Calculated properties

Task: estimate the PBEsol result for Ga (Cmce).
Answer: density of states N(E) averaged over approximately E_F ± 0.2 eV 0.219 states/eV per atom and average Fermi velocity 7.952 10⁵ m/s

Task: estimate the PBE result for NiAgRu2 (P4mm).
Answer: density of states N(E) averaged over approximately E_F ± 0.2 eV 1.154 states/eV per atom, average Fermi velocity 3.174 10⁵ m/s, Drude plasma energy ħω_p averaged over directions 5.574 eV, free-carrier plasma energy in the ab plane 6.149 eV, c-axis Drude plasma frequency 4.195 eV and (ρλ)_avg over directions 6.783 10⁻¹⁶ Ω m²

Task: estimate the PBEsol result for VHfN2 (#166) (using the TiVN2 cell parameters).
Answer: density of states N(E) averaged over approximately E_F ± 0.2 eV 0.388 states/eV per atom and average Fermi velocity 5.613 10⁵ m/s

Task: estimate the r2SCAN result for InPdLi2 (#216) (under an applied pressure of 5 GPa).
Answer: density of states N(E) averaged over approximately E_F ± 0.2 eV 0.334 states/eV per atom and average Fermi velocity 9.777 10⁵ m/s